Relaxed structures from a DFT study of interstitial O at the C core of the Lomer edge dislocation in SiC (F-43m)

They can include metastable forms and reference structures, such as a clean host or a free molecule. Learned potentials proposed many of the starting structures, and made any amorphous part.

The defect in the dipole's cell (C280OSi280), relaxed in r2SCAN:
561
Lattice="15.3561 -15.482 -1.5404 15.3562 15.482 1.5401 0 0 12.3218" pbc="T T T"
Si 15.318 -13.821 0.001
C 13.917 -12.656 0
C 16.972 -12.725 0
Si 15.748 -9.399 0
Si 18.83 -9.441 0
Si 12.737 -9.325 -0.001
Si 9.73 -9.212 0
C 20.435 -8.351 0
C 14.276 -8.268 0
C 17.315 -8.305 0
C 8.19 -8.198 0
C 11.271 -8.211 0
Si 6.653 -5.164 0
Si 9.727 -5.164 0
Si 12.734 -5.074 0
Si 15.73 -4.989 0
Si 18.823 -4.948 0
Si 21.989 -4.879 -0.012
Si 25.167 -4.921 0.017
C 8.19 -4.178 0
C 5.184 -4.06 0
C 11.197 -4.06 0
C 14.161 -3.906 0
C 17.212 -3.857 -0.002
C 20.344 -3.784 -0.007
C 26.787 -3.809 0.003
C 23.618 -3.744 0.007
Si 7.039 -1.04 0
Si 9.335 -1.04 0
Si 4.183 -0.677 0
Si 12.188 -0.676 0
Si 1.136 -0.583 0.001
Si 15.229 -0.577 0.001
Si 18.308 -0.493 0.008
Si 28.749 -0.517 0.001
Si 25.554 -0.384 -0.006
Si 21.388 -0.252 0.05
C 15.07 -14.908 1.54
Si 14.075 -11.568 1.54
Si 17.125 -11.632 1.541
C 18.762 -10.559 1.541
C 15.665 -10.491 1.54
C 12.676 -10.38 1.54
Si 8.191 -7.186 1.54
Si 11.274 -7.19 1.54
Si 14.287 -7.199 1.54
Si 17.326 -7.192 1.54
Si 20.439 -7.199 1.539
Si 23.55 -7.21 1.542
C 6.644 -6.178 1.54
C 9.736 -6.178 1.54
C 12.778 -6.12 1.541
C 15.787 -6.083 1.54
C 18.868 -6.073 1.54
C 21.995 -6.03 1.537
Si 8.189 -3.175 1.54
Si 5.254 -3.018 1.54
Si 11.124 -3.018 1.54
Si 14.037 -2.821 1.54
Si 17.089 -2.755 1.539
Si 20.25 -2.658 1.534
Si 26.847 -2.675 1.538
Si 23.56 -2.531 1.517
C 6.773 -2.049 1.54
C 9.604 -2.049 1.54
C 3.934 -1.759 1.54
C 12.442 -1.758 1.54
C 15.457 -1.666 1.539
C 18.546 -1.602 1.537
C 28.538 -1.615 1.539
C 21.746 -1.462 1.518
C 25.328 -1.489 1.536
Si 6.236 1.436 1.541
Si 10.135 1.436 1.541
Si 3.051 1.598 1.541
Si 13.318 1.601 1.541
Si 16.4 1.673 1.544
Si 27.65 1.752 1.539
Si 22.245 2.095 1.543
Si 24.825 2.069 1.533
C 8.187 2.41 1.541
C 4.782 2.656 1.541
C 11.59 2.657 1.541
C 14.751 2.762 1.542
C 17.79 2.851 1.55
C 26.382 3.036 1.537
C 20.691 3.058 1.546
C 23.545 3.318 1.539
Si 6.624 5.946 1.541
Si 9.756 5.944 1.542
Si 12.906 6.037 1.542
Si 15.983 6.088 1.543
Si 18.994 6.165 1.542
Si 22.005 6.273 1.541
C 8.192 7.109 1.542
C 11.307 7.122 1.543
C 14.42 7.176 1.542
C 17.456 7.218 1.541
C 20.463 7.273 1.541
Si 19.004 10.408 1.541
Si 12.936 10.52 1.544
Si 16.013 10.489 1.541
C 14.536 11.617 1.541
C 17.578 11.574 1.54
Si 19.4 1.796 1.561
Si 15.316 -13.822 3.081
C 13.917 -12.656 3.081
C 16.971 -12.725 3.081
Si 15.748 -9.398 3.081
Si 18.83 -9.44 3.08
Si 12.737 -9.325 3.081
Si 9.731 -9.212 3.081
C 14.276 -8.268 3.081
C 17.314 -8.304 3.081
C 20.434 -8.349 3.08
C 8.191 -8.197 3.081
C 11.272 -8.211 3.081
Si 6.652 -5.163 3.081
Si 9.727 -5.163 3.081
Si 12.735 -5.073 3.081
Si 15.73 -4.988 3.08
Si 18.82 -4.944 3.08
Si 21.967 -4.872 3.077
Si 25.126 -4.88 3.08
C 8.19 -4.178 3.081
C 5.181 -4.06 3.081
C 11.197 -4.06 3.081
C 14.163 -3.906 3.08
C 17.212 -3.857 3.08
C 20.337 -3.785 3.077
C 26.754 -3.795 3.081
C 23.543 -3.685 3.072
Si 7.039 -1.04 3.081
Si 9.337 -1.04 3.081
Si 4.18 -0.678 3.081
Si 12.195 -0.677 3.081
Si 1.129 -0.584 3.081
Si 15.244 -0.58 3.081
Si 18.347 -0.508 3.081
Si 28.737 -0.519 3.08
Si 21.544 -0.362 3.077
Si 25.539 -0.37 3.079
C 5.899 0.377 3.081
C 10.475 0.378 3.081
C 2.802 0.515 3.081
C 13.571 0.517 3.08
C 16.656 0.582 3.08
C 19.748 0.685 3.081
C 27.328 0.667 3.08
C 22.72 1.069 3.079
C 24.358 1.061 3.08
Si 8.187 3.578 3.081
Si 4.909 3.762 3.081
Si 11.466 3.762 3.082
Si 14.603 3.854 3.083
Si 17.647 3.931 3.087
Si 20.607 4.106 3.084
Si 26.477 4.091 3.079
Si 23.545 4.283 3.08
C 6.597 4.785 3.081
C 9.778 4.783 3.082
C 12.97 4.921 3.083
C 16.06 4.999 3.084
C 19.051 5.113 3.083
C 22.016 5.269 3.081
C 25.076 5.265 3.08
Si 11.309 8.266 3.087
Si 14.413 8.286 3.083
Si 17.448 8.286 3.081
Si 20.463 8.294 3.081
C 9.764 9.426 3.092
C 12.876 9.399 3.084
C 15.95 9.398 3.082
C 18.958 9.362 3.081
Si 14.645 12.72 3.08
Si 17.697 12.659 3.08
C 16.274 13.811 3.08
C 15.07 -14.908 4.621
Si 14.075 -11.568 4.621
Si 17.125 -11.632 4.621
C 18.762 -10.559 4.621
C 15.665 -10.491 4.621
C 12.676 -10.381 4.622
Si 8.19 -7.185 4.621
Si 11.273 -7.19 4.621
Si 14.287 -7.198 4.621
Si 17.325 -7.191 4.621
Si 20.436 -7.199 4.621
Si 23.544 -7.204 4.621
C 6.644 -6.178 4.621
C 9.736 -6.178 4.621
C 12.778 -6.12 4.621
C 15.787 -6.082 4.621
C 18.867 -6.071 4.621
C 21.989 -6.029 4.621
Si 8.189 -3.175 4.621
Si 5.253 -3.018 4.621
Si 11.124 -3.017 4.621
Si 14.039 -2.821 4.621
Si 17.093 -2.756 4.621
Si 20.253 -2.663 4.621
Si 26.836 -2.669 4.621
Si 23.544 -2.536 4.621
C 6.773 -2.049 4.621
C 9.604 -2.049 4.621
C 3.932 -1.759 4.621
C 12.444 -1.758 4.621
C 15.461 -1.668 4.621
C 18.554 -1.607 4.621
C 28.532 -1.615 4.621
C 21.767 -1.477 4.621
C 25.319 -1.484 4.621
Si 6.236 1.435 4.621
Si 10.138 1.435 4.621
Si 3.05 1.597 4.621
Si 13.323 1.599 4.621
Si 16.412 1.667 4.621
Si 19.432 1.765 4.621
Si 27.65 1.753 4.621
Si 22.251 2.085 4.621
Si 24.83 2.078 4.621
C 8.187 2.409 4.621
C 4.781 2.656 4.621
C 11.592 2.655 4.621
C 14.758 2.759 4.621
C 17.808 2.837 4.621
C 26.385 3.041 4.621
C 20.698 3.051 4.621
C 23.544 3.318 4.621
Si 6.623 5.947 4.621
Si 9.754 5.945 4.622
Si 12.905 6.037 4.623
Si 15.981 6.09 4.622
Si 18.994 6.167 4.621
Si 22.006 6.274 4.621
C 8.189 7.111 4.622
C 11.304 7.123 4.625
C 14.418 7.178 4.622
C 17.455 7.219 4.621
C 20.464 7.274 4.621
Si 19 10.409 4.621
Si 12.917 10.53 4.621
Si 16.004 10.492 4.621
C 14.521 11.62 4.621
C 17.571 11.574 4.621
Si 15.318 -13.821 6.16
C 13.917 -12.656 6.161
C 16.972 -12.725 6.161
Si 15.748 -9.398 6.161
Si 18.829 -9.44 6.161
Si 12.737 -9.325 6.162
Si 9.73 -9.212 6.161
C 14.276 -8.268 6.161
C 17.314 -8.304 6.161
C 20.434 -8.349 6.161
C 8.19 -8.198 6.161
C 11.271 -8.211 6.161
Si 6.652 -5.163 6.161
Si 9.727 -5.163 6.161
Si 12.735 -5.073 6.161
Si 15.73 -4.988 6.161
Si 18.82 -4.944 6.162
Si 21.967 -4.872 6.165
Si 25.126 -4.88 6.162
C 8.189 -4.178 6.161
C 5.181 -4.06 6.161
C 11.197 -4.06 6.161
C 14.163 -3.906 6.161
C 17.212 -3.857 6.162
C 20.337 -3.785 6.164
C 26.754 -3.795 6.161
C 23.543 -3.685 6.169
Si 7.039 -1.04 6.161
Si 9.337 -1.04 6.161
Si 4.18 -0.678 6.161
Si 12.195 -0.677 6.161
Si 1.129 -0.584 6.161
Si 15.244 -0.58 6.161
Si 18.347 -0.508 6.161
Si 28.737 -0.519 6.161
Si 21.544 -0.362 6.164
Si 25.539 -0.37 6.163
C 5.899 0.377 6.161
C 10.475 0.378 6.161
C 2.802 0.515 6.161
C 13.571 0.517 6.161
C 16.656 0.582 6.161
C 19.748 0.685 6.16
C 27.328 0.667 6.162
C 22.72 1.069 6.162
C 24.358 1.061 6.162
Si 8.187 3.578 6.161
Si 4.909 3.762 6.161
Si 11.465 3.761 6.161
Si 14.603 3.853 6.16
Si 17.647 3.931 6.155
Si 20.607 4.106 6.158
Si 26.477 4.091 6.163
Si 23.545 4.283 6.161
C 6.597 4.785 6.161
C 9.777 4.783 6.161
C 12.97 4.919 6.16
C 16.06 4.999 6.158
C 19.051 5.112 6.159
C 22.016 5.269 6.16
C 25.076 5.265 6.161
Si 11.299 8.277 6.161
Si 14.408 8.289 6.161
Si 17.446 8.287 6.161
Si 20.462 8.294 6.161
C 9.744 9.448 6.161
C 12.867 9.405 6.161
C 15.946 9.399 6.161
C 18.956 9.363 6.161
Si 14.639 12.721 6.161
Si 17.694 12.659 6.161
C 16.27 13.81 6.161
C 15.076 -14.907 7.701
Si 14.074 -11.568 7.701
Si 17.125 -11.632 7.701
C 18.762 -10.559 7.701
C 15.665 -10.491 7.701
C 12.675 -10.381 7.702
Si 8.19 -7.186 7.701
Si 11.273 -7.19 7.701
Si 14.287 -7.198 7.701
Si 17.326 -7.192 7.701
Si 20.439 -7.199 7.702
Si 23.55 -7.21 7.7
C 6.644 -6.178 7.701
C 9.736 -6.178 7.701
C 12.778 -6.12 7.701
C 15.787 -6.083 7.701
C 18.868 -6.073 7.701
C 21.995 -6.03 7.705
Si 8.189 -3.175 7.701
Si 5.254 -3.018 7.701
Si 11.123 -3.018 7.701
Si 14.037 -2.821 7.701
Si 17.09 -2.755 7.702
Si 20.25 -2.658 7.707
Si 26.847 -2.675 7.703
Si 23.56 -2.531 7.725
C 6.773 -2.049 7.701
C 9.604 -2.049 7.701
C 3.934 -1.759 7.701
C 12.442 -1.758 7.702
C 15.457 -1.667 7.702
C 18.546 -1.602 7.705
C 28.538 -1.615 7.702
C 21.747 -1.462 7.723
C 25.328 -1.489 7.705
Si 6.236 1.436 7.701
Si 10.135 1.436 7.701
Si 3.051 1.598 7.701
Si 13.318 1.601 7.7
Si 16.4 1.673 7.697
Si 19.4 1.795 7.681
Si 27.65 1.752 7.703
Si 22.245 2.095 7.698
Si 24.825 2.069 7.708
C 8.186 2.409 7.701
C 4.782 2.656 7.701
C 11.59 2.656 7.701
C 14.752 2.762 7.7
C 17.791 2.851 7.692
C 26.382 3.036 7.704
C 20.691 3.058 7.696
C 23.545 3.318 7.702
Si 6.623 5.947 7.701
Si 9.753 5.945 7.7
Si 12.905 6.037 7.699
Si 15.981 6.088 7.699
Si 18.993 6.165 7.699
Si 22.004 6.273 7.701
C 8.189 7.111 7.7
C 11.304 7.123 7.697
C 14.418 7.176 7.699
C 17.455 7.218 7.7
C 20.463 7.273 7.701
Si 19 10.409 7.701
Si 12.917 10.53 7.701
Si 16.004 10.491 7.701
C 14.521 11.62 7.701
C 17.571 11.574 7.701
Si 15.318 -13.821 9.241
C 13.916 -12.656 9.241
C 16.972 -12.725 9.241
Si 15.748 -9.399 9.241
Si 18.83 -9.441 9.241
Si 12.737 -9.325 9.241
Si 9.73 -9.212 9.241
C 20.435 -8.351 9.241
C 14.276 -8.268 9.241
C 17.315 -8.305 9.241
C 8.189 -8.198 9.241
C 11.271 -8.211 9.241
Si 6.653 -5.164 9.241
Si 9.727 -5.164 9.241
Si 12.734 -5.074 9.241
Si 15.73 -4.989 9.241
Si 18.823 -4.948 9.242
Si 25.167 -4.922 9.224
C 8.19 -4.178 9.241
C 5.184 -4.06 9.241
C 11.197 -4.06 9.241
C 14.161 -3.906 9.242
C 17.212 -3.857 9.243
C 20.344 -3.784 9.248
C 26.787 -3.809 9.238
C 23.618 -3.744 9.234
Si 7.039 -1.04 9.241
Si 9.335 -1.04 9.242
Si 4.183 -0.677 9.241
Si 12.188 -0.676 9.241
Si 1.136 -0.583 9.241
Si 15.229 -0.577 9.241
Si 18.308 -0.493 9.234
Si 28.749 -0.517 9.241
Si 25.554 -0.384 9.248
Si 21.388 -0.252 9.192
C 5.9 0.377 9.241
C 10.471 0.378 9.242
C 2.805 0.515 9.241
C 13.562 0.519 9.241
C 16.635 0.59 9.24
C 19.677 0.737 9.213
C 27.334 0.666 9.242
C 24.341 1.038 9.245
C 22.687 1.076 9.242
Si 8.187 3.578 9.241
Si 4.909 3.762 9.241
Si 11.464 3.762 9.241
Si 14.6 3.855 9.24
Si 17.643 3.931 9.238
Si 20.603 4.105 9.239
Si 26.475 4.09 9.243
Si 23.543 4.283 9.242
C 6.597 4.785 9.241
C 9.777 4.783 9.24
C 12.968 4.921 9.24
C 16.058 4.999 9.24
C 19.048 5.112 9.24
C 22.013 5.268 9.241
C 25.074 5.264 9.242
Si 11.309 8.266 9.235
Si 14.413 8.285 9.239
Si 17.448 8.285 9.241
Si 20.462 8.293 9.241
C 9.764 9.426 9.23
C 12.876 9.398 9.237
C 15.95 9.397 9.24
C 18.958 9.362 9.241
Si 14.645 12.72 9.242
Si 17.697 12.659 9.241
C 16.274 13.811 9.242
Si 21.99 -4.879 9.253
C 15.076 -14.907 10.782
Si 14.074 -11.568 10.781
Si 17.125 -11.632 10.782
C 18.762 -10.56 10.782
C 15.665 -10.491 10.782
C 12.675 -10.381 10.781
Si 8.19 -7.186 10.782
Si 11.273 -7.19 10.782
Si 14.287 -7.199 10.782
Si 17.326 -7.193 10.782
Si 20.44 -7.203 10.782
C 6.644 -6.179 10.782
C 9.736 -6.179 10.782
C 12.778 -6.12 10.782
C 15.788 -6.083 10.782
C 18.87 -6.075 10.782
C 22 -6.04 10.782
Si 8.189 -3.176 10.782
Si 5.257 -3.018 10.782
Si 11.121 -3.018 10.782
Si 14.027 -2.821 10.782
Si 17.062 -2.75 10.782
Si 20.155 -2.657 10.782
Si 23.889 -2.684 10.782
Si 26.942 -2.686 10.782
C 6.775 -2.049 10.782
C 9.602 -2.049 10.782
C 3.94 -1.758 10.782
C 12.436 -1.757 10.782
C 15.44 -1.664 10.782
C 18.5 -1.585 10.782
C 28.586 -1.616 10.782
O 22.826 -1.461 10.782
C 25.473 -1.531 10.782
C 21.394 -1.251 10.782
Si 6.237 1.436 10.782
Si 10.134 1.437 10.782
Si 3.052 1.598 10.782
Si 13.314 1.602 10.782
Si 16.394 1.675 10.782
Si 19.395 1.796 10.782
Si 27.649 1.752 10.782
Si 22.24 2.092 10.782
Si 24.816 2.065 10.782
C 8.187 2.41 10.782
C 4.782 2.656 10.782
C 11.588 2.657 10.782
C 14.748 2.763 10.782
C 17.787 2.85 10.782
C 26.376 3.032 10.782
C 20.686 3.056 10.782
C 23.539 3.318 10.782
Si 6.624 5.946 10.781
Si 9.756 5.944 10.781
Si 12.906 6.037 10.781
Si 15.982 6.088 10.781
Si 18.993 6.164 10.781
Si 22.004 6.272 10.781
C 8.192 7.109 10.781
C 11.307 7.122 10.779
C 14.42 7.176 10.781
C 17.456 7.217 10.781
C 20.463 7.273 10.781
Si 19.004 10.407 10.781
Si 12.936 10.52 10.778
Si 16.013 10.489 10.781
C 14.536 11.617 10.781
C 17.577 11.574 10.782
C 5.9 0.377 12.322
C 10.471 0.379 12.322
C 2.805 0.515 12.322
C 13.562 0.52 12.322
C 16.635 0.59 12.323
C 27.334 0.666 12.321
C 24.341 1.038 12.318
C 22.687 1.076 12.321
Si 8.187 3.578 12.322
Si 4.909 3.762 12.322
Si 11.464 3.762 12.322
Si 14.6 3.855 12.323
Si 17.643 3.932 12.326
Si 20.603 4.105 12.324
Si 26.475 4.09 12.32
Si 23.543 4.283 12.321
C 6.598 4.784 12.322
C 9.778 4.783 12.322
C 12.969 4.921 12.322
C 16.058 4.999 12.323
C 19.048 5.112 12.323
C 22.013 5.268 12.322
C 25.074 5.264 12.321
Si 8.2 8.268 12.322
Si 11.313 8.265 12.322
Si 14.416 8.284 12.322
Si 17.45 8.284 12.322
Si 20.463 8.293 12.322
C 9.768 9.426 12.322
C 12.88 9.398 12.322
C 15.952 9.397 12.322
C 18.959 9.362 12.322
Si 14.676 12.719 12.322
Si 17.707 12.659 12.322
C 16.291 13.812 12.322
C 19.677 0.737 12.35
